Calculated properties

formula  symmetry  system  functional  remark  result
Ni₂LaAlAs₂  P3̄m1, no. 164  -  r²SCAN  -  average DOS within approximately ±0.2 eV of the Fermi level 0.107 states/eV per atom; in-plane Drude plasma frequency 1.421 eV; Drude ħω_p (c-axis component) 1.855 eV; orientationally averaged ρλ figure of merit 86.35 10⁻¹⁶ Ω m²; resistivity–mean free path product in the basal plane 104.3 10⁻¹⁶ Ω m²; (ρλ)_c 64.21 10⁻¹⁶ Ω m²
Zn₃NbMg₂  P4/mmm, no. 123  -  HSE06  -  bulk modulus 74 GPa
GaIn₄P₂Sb₃  R3m, no. 160  -1% isotropic strain within the (0001) plane  PBEsol  -  frequency of the lowest Γ-point optical mode (negative values denote imaginary frequencies) 25.98 cm^-1
VNbCuO₆  P1, no. 1  -  HSE06  -  total magnetic moment per atom 0.11 μB per atom
CaSr₃Cl₈  I4/mmm, no. 139  -  r2SCAN+D3(BJ)-ATM  doubtful  hole effective mass (harmonic mean over directions) 1.041 mₑ
InCd₃  Pm3̄m, no. 221  -  r²SCAN  -  crystallographic density Dx 8.269 g/cm3; average nearest-neighbor distance ⟨dNN⟩ 3.178 angstrom; cell length a 4.494 angstrom; ⟨dNN⟩ (Cd site, 12-fold coordination) 3.178 angstrom
Ni₄TeS₃  Pm, no. 6  -  rVV10  -  volume per atom 18.0 Å³ per atom
CsCl₂  I4/mmm, no. 139  -  RS-DDH+SOC  -  calculated smallest direct gap 4.610 eV
Zn₃Pb₂S₃Te₂  R3m, no. 160  -  r2SCAN+SOC  -  average DOS within approximately ±0.2 eV of the Fermi level 0.156 states/eV per atom
InLa₂Te  P4/mmm, no. 123  -  HISS  -  frequency of the lowest Γ-point optical mode (negative values denote imaginary frequencies) 56.21 cm^-1
RhNaSSe  R3m, no. 160  -  PET-OMAD-S (machine-learned potential)  -  single-crystal elastic constant C44 16.25 GPa; νH 0.245; longitudinal sound velocity vl (polycrystalline) 4.062 km/s; polycrystalline transverse sound velocity 2.360 km/s; elastic-constant Debye temperature TD 293.1 K
LiCdPTe4  I-4  -0.8% uniaxial strain along [110]  PET-OMat-S (machine-learned potential)  -  frequency of the lowest Γ-point optical mode (negative values denote imaginary frequencies) 18.68 cm^-1